Simulation summary

r²SCAN predicts that the (110) facet of β-gadolinium dihydride (outermost layer GdH2, subsurface GdH2) has a work function of 1.87 eV.
r²SCAN predicts that the (111) surface of NbFeSb in F-43m (ending in Nb over Fe) has a work function of 3.37 eV.
r²SCAN predicts that the (011) facet of orthorhombic TaNb11 intermetallic in Immm, No. 71 (outermost layer a half-occupied layer of Nb, subsurface Nb, Nb, Nb, Nb, Nb and Ta) has a work function of 3.78 eV.
r²SCAN predicts that the (001) facet of tetragonal PtCuIn4 intermetallic in P4/mmm, No. 123 (outermost layer Cu, subsurface 2 In) has a work function of 4.10 eV.